Computed values

Task: estimate the r2SCAN on HSE06 geometries result for the N_O–F_O pair in bixbyite In2O3 [Ia-3] (charge +1, spin 1/2, about C1 symmetry, nucleus: In with 5 O at 2.09 to 2.21 Å and 1 N at 2.54 Å, 2.54 Å from the atom with the most spin) (remark: the isotropic part lacks core polarization).
Answer: isotropic part of the ¹¹⁵In hyperfine interaction -229 MHz and anisotropic ¹¹⁵In hyperfine interaction constant b (A∥ = a + 2b) 11.1 MHz

Task: estimate the DD-PBE0 on HSE06 geometries result for Si on Ga's site next to interstitial O in InGaZnO4 [P2/m] (Ga and Zn ordered in rows, charge 0, spin 1/2, about C1 symmetry, nucleus: In with 6 O at 2.14 to 2.26 Å, 3.59 Å from the atom with the most spin) (remark: this charge is never the stable one; the isotropic part lacks core polarization).
Answer: isotropic part of the ¹¹⁵In hyperfine interaction 2.18 MHz and anisotropic ¹¹⁵In hyperfine interaction constant b (A∥ = a + 2b) 0.37 MHz